DFT results

| formula | space group | functional | result |
|---|---|---|---|
| sodium aluminum telluride NaAlTe2 | I4/mcm | the study of doping limits (r²SCAN+rVV10, against HSE06's band edges) | n-type doping limit below the conduction-band bottom 0.62 eV; p-type doping limit above the valence-band top -0.31 eV; lower doping limit -0.31 eV |
| Pb4GeTe5 | R-3m | the study of doping limits (r²SCAN+rVV10, against HSE06's band edges) | n-type doping limit below the conduction-band bottom 0.61 eV; p-type doping limit above the valence-band top -0.05 eV |
| LaTiO2N (lanthanum titanium oxynitride) | I212121 | the study of doping limits (r²SCAN, against HSE06's band edges) | n-type doping limit below the conduction-band bottom 0.68 eV; p-type doping limit above the valence-band top 1.57 eV; lower doping limit 0.68 eV |
| zincblende cadmium telluride | F-43m | the study of doping limits (r²SCAN+rVV10, against HSE06's band edges) | n-type doping limit below the conduction-band bottom -0.28 eV; p-type doping limit above the valence-band top -0.25 eV; lower doping limit -0.28 eV |
| Pr3Si2S8Cl | C2/c | the study of doping limits (r²SCAN, against HSE06's band edges) | n-type doping limit below the conduction-band bottom 0.81 eV; p-type doping limit above the valence-band top 0.95 eV |
| Ag2(NO3)Br | Pnma | the study of doping limits (r²SCAN, against HSE06's band edges) | n-type doping limit below the conduction-band bottom 1.74 eV; p-type doping limit above the valence-band top 0.35 eV |
| AgZn2AlSe4 | I-42m | the study of doping limits (r²SCAN, against HSE06's band edges) | n-type doping limit below the conduction-band bottom 0.662 eV; p-type doping limit above the valence-band top 0.46 eV |
| AgCu2PS4 | Pmn21 | the study of doping limits (r²SCAN, against HSE06's band edges) | n-type doping limit below the conduction-band bottom 1.469 eV |
| Cu2InBSe4 | I-4 | the study of doping limits (r²SCAN, against HSE06's band edges) | n-type doping limit below the conduction-band bottom 1.04 eV; p-type doping limit above the valence-band top -0.28 eV; higher doping limit 1.04 eV |
| 1:2 ordered perovskite barium magnesium tantalate | - | the study of doping limits (r²SCAN, against HSE06's band edges) | n-type doping limit below the conduction-band bottom -0.03 eV; p-type doping limit above the valence-band top 1.17 eV |
| TlAsO2 | Pbcm | the study of doping limits (r²SCAN+rVV10, against HSE06's band edges) | n-type doping limit below the conduction-band bottom 1.08 eV |
| BaTi2O5 (barium dititanate) | Pnma | the study of doping limits (r²SCAN, against HSE06's band edges) | n-type doping limit below the conduction-band bottom -0.27 eV; p-type doping limit above the valence-band top 1.52 eV |
| ZnInGeAs3 | Cm | the study of doping limits (r²SCAN+rVV10, against HSE06's band edges) | n-type doping limit below the conduction-band bottom -0.25 eV; p-type doping limit above the valence-band top -0.25 eV |
| ZnAu2F8 | P21/c | the study of doping limits (r²SCAN, against HSE06's band edges) | n-type doping limit below the conduction-band bottom 0.09 eV |
| Ag2ZnSiO4 | Pc | the study of doping limits (r²SCAN, against HSE06's band edges) | n-type doping limit below the conduction-band bottom 0.137 eV; p-type doping limit above the valence-band top 0.86 eV |
| HgZn2Te2S | Cmc21 | the study of doping limits (r²SCAN+rVV10, against HSE06's band edges) | n-type doping limit below the conduction-band bottom 0.19 eV; p-type doping limit above the valence-band top -0.23 eV |
| B1 rubidium iodide | - | the study of doping limits (r²SCAN+rVV10, against HSE06's band edges) | n-type doping limit below the conduction-band bottom -0.57 eV; p-type doping limit above the valence-band top 0.02 eV |
| barium aluminum antimonide Ba3AlSb3 | Cmce | the study of doping limits (r²SCAN, against HSE06's band edges) | n-type doping limit below the conduction-band bottom -0.16 eV; p-type doping limit above the valence-band top -0.04 eV |
| yttrium copper telluride YCuTe2 | P2/m | the study of doping limits (r²SCAN+rVV10, against HSE06's band edges) | n-type doping limit below the conduction-band bottom 0.44 eV; p-type doping limit above the valence-band top -0.34 eV; lower doping limit -0.34 eV |
| silver mercury indium telluride Ag3Hg2In3Te8 | P-4 | the study of doping limits (r²SCAN+rVV10, against HSE06's band edges) | n-type doping limit below the conduction-band bottom 0.03 eV; p-type doping limit above the valence-band top 0.18 eV |
| BaSiP2 | C2/c | the study of doping limits (r²SCAN+rVV10, against HSE06's band edges) | n-type doping limit below the conduction-band bottom -0.45 eV |
| Li2ZnSiTe4 | I-42m | the study of doping limits (r²SCAN, against HSE06's band edges) | n-type doping limit below the conduction-band bottom 0.79 eV; p-type doping limit above the valence-band top 0.48 eV |
| ordered Mg0.4Cd0.6S | I-4m2 | the study of doping limits (r²SCAN+rVV10, against HSE06's band edges) | n-type doping limit below the conduction-band bottom -0.47 eV; p-type doping limit above the valence-band top 0.21 eV; higher doping limit 0.21 eV |
| LaIn3S6 | P21/m | the study of doping limits (r²SCAN, against HSE06's band edges) | n-type doping limit below the conduction-band bottom -0.04 eV |